First-principles data

Calculations on the reaction Hf(MeCp)2Me(OMe) → C14H19HfO* + H* (by C-H scission; Hf(MeCp)2Me(OMe) = methoxo(methyl)bis(methylcyclopentadienyl)hafnium) at a full inhibitor layer of aniline (bound by aniline → C6H6N* + ½ H2; 1.9 per nm²) on bare (0001) face of ruthenium (1.57 nm² supercell) with r2SCAN+rVV10 yield a reacting C-H distance at the transition state of 1.49 Å, a reacting H-Ru distance at the transition state of 1.64 Å and a reacting C-Ru distance at the transition state of 2.11 Å. Calculations on the reaction Zr(NMe2)4 → C8H23N4Zr* + H* (by C-H scission; Zr(NMe2)4 = tetrakis(dimethylamido)zirconium) at a full inhibitor layer of aniline (bound by aniline → C6H6N* + ½ H2; 2.0 per nm²) on bare W(110) (1.48 nm² cell) with r2SCAN+rVV10 yield a reacting C-H distance at the transition state of 1.53 Å, a reacting H-W distance at the transition state of 1.82 Å and a reacting C-W distance at the transition state of 2.60 Å. With r2SCAN+rVV10, we obtain for the reaction HfCp(NMe2)3 → C11H22HfN3* + H* (by C-H scission; HfCp(NMe2)3 = (cyclopentadienyl)tris(dimethylamido)hafnium) at a full inhibitor layer of trichloro(propyl)silane (bound by Si(nPr)Cl3 → SiC3H7Cl2* + Cl*; 2.0 per nm²) on bare (111) face of copper (1.48 nm² supercell) (remark: the inhibitors move aside, over an unknown barrier) a reacting C-H distance at the transition state of 1.78 Å, a reacting H-Cu distance at the transition state of 1.76 Å and a reacting C-Cu distance at the transition state of 3.22 Å.